Simulation summary

[DFT (PBEsol)] VCo₃Si₅ (space group #119), neutral oxygen interstitial (Oᵢ), 36-atom cell: density of states within about 0.4 eV of the Fermi level = 0.325 states/eV per atom
[DFT (PBEsol)] triiron aluminide (space group #123): lattice constant a = 2.939 Å, lattice constant c = 5.350 Å
[DFT (PBEsol)] TlIn4I5 (space group Immm): lowest optical phonon at the zone centre (negative if imaginary) = 16.20 cm⁻¹
[r2SCAN meta-GGA] Ca₂PtAu (space group #38), copper substitutional on platinum (Cu_Pt), 1 in 6: lattice constant a = 4.467 Å, lattice constant b = 3.996 Å, lattice constant c = 10.77 Å, mean distance from the doped site to its 9 nearest neighbours = 3.025 Å, change in volume per atom = 0.591 %
[r2SCAN meta-GGA] Mg₂InBi (space group #59), (100) surface plane, 10.6 Å film (remark: doubtful: the cells may differ in a second way, such as a distortion that only some of them made, so their differences needn't come from the stated change): mean distance to the nearest neighbour = 3.114 Å, distance between the film's outermost nuclei = 8.056 Å, shortest distance between two atoms = 3.081 Å
[r2SCAN+rVV10] ordered Sb₂Se₀.₅Te₂.₅, ultrathin sheet: electron affinity = 4.3 eV
[MS-B86bl] hexagonal close-packed aluminum: density of states within about 0.4 eV of the Fermi level = 0.411 states/eV per atom
[DFT (PBEsol)] VMnRuZn (space group #216), aluminum substitutional on zinc (Al_Zn), 1 in 8 (remark: doubtful): substitution energy = -1.2 eV
[PBEsol+DMFT] Fe2NiZnN (space group P4/mmm), neutral Ni-on-Zn antisite, 30-atom cell: largest lasting moment of a d shell in the paramagnet = 1.814 μB, largest instantaneous moment of a d shell = 2.329 μB
[HSE06 hybrid DFT] CoAl₂TeO₈ (space group #65), neutral antisite cobalt on the aluminum sublattice (Co_Al), 24-atom cell, from the pure elements (remark: doubtful): defect formation energy = 4.9 eV
[HISS] zinc metavanadate (space group #38), (110) surface plane, 7.4 Å film: ionization potential = 9.5 eV
[MACE-MPA-0 (machine-learned potential)] MnPbTeO₆ (space group #149) (remark: not the ground state): elastic constant C44 = 33.73 GPa, Poisson's ratio (Hill average) = 0.296, longitudinal speed of sound in a polycrystal = 4.762 km/s, transverse speed of sound in a polycrystal = 2.562 km/s, elastic Debye temperature = 352.5 K
[r2SCAN+D3(BJ)] Pd4Ag (space group C2/m), In substituting for Pd (next to 4 Ag and 8 Pd), 1 in 28 (remark: doubtful: it includes the strain energy of another functional's geometry): substitution energy = -1.9 eV
[DFT-LDA] TiPt₃, (100) thin film, about 8 Å thick, with Ni for the outermost Pt: density of states within about 0.2 eV of the Fermi level = 1.097 states/eV per atom
[r2SCAN meta-GGA] CoPdNi₃ (space group #160), (112̄0) surface plane, 5.1 Å film: mean distance to the nearest neighbour = 2.394 Å, distance between the film's outermost nuclei = 4.261 Å, shortest distance between two atoms = 2.315 Å
[HISS] Ti2IrGe2 (space group C2/m), (100) surface, 8.7 Å film: work function = 4.4 eV
[HSE06 hybrid DFT] Mg₃Y₃CuSi₂ (space group #189), (101̄0) surface plane, 12.4 Å film: density of states within about 0.2 eV of the Fermi level = 0.404 states/eV per atom
[DFT (PBEsol)] L12 Pu₃Ga, (311) surface plane, 4.0 Å film (remark: not the ground state): density of states within about 0.2 eV of the Fermi level = 4.848 states/eV per atom, spin polarisation near the Fermi level = 82.43 %, largest spin moment on one atom = 5.314 μB
[r2SCAN meta-GGA] LaRuCoB₂ (space group #119), neutral antisite lanthanum on the cobalt sublattice (La_Co), 25-atom cell: density of states within about 0.4 eV of the Fermi level = 0.422 states/eV per atom
[evGW@r2SCAN] Ca₅P₃H (space group #193), neutral argon interstitial (Arᵢ), 36-atom cell: theoretical widest gap near the Fermi level = 2.096 eV, theoretical gap between filled and empty levels = 2.096 eV
[HSE06 hybrid DFT] Au₅Zn₄Al (space group #123), (110) surface plane, 4.5 Å film: theoretical band gap = 0.0 eV
[r2SCAN meta-GGA] MgCdHg₄S₆ (space group #8): bulk modulus = 59 GPa
[HSE03] Fe₂Co₂Al₇ (space group #12), (010) surface plane, 11.1 Å film: theoretical band gap = 0.0 eV
[HSE06 hybrid DFT] thortveitite-type scandium pyrogermanate, tungsten substitutional on scandium (W_Sc), 1 in 8: lattice constant a = 6.533 Å, lattice constant b = 8.708 Å, lattice constant c = 4.920 Å, mean distance from the doped site to its 6 nearest neighbours = 2.120 Å, change in volume per atom = -0.145 %